At the WC level, a Cu_Ni center in MgNiSi in P4/nmm (1 out of 8) (remark: doubtful: it includes the strain energy of another functional's geometry) shows a substitutional energy of 0.80 eV.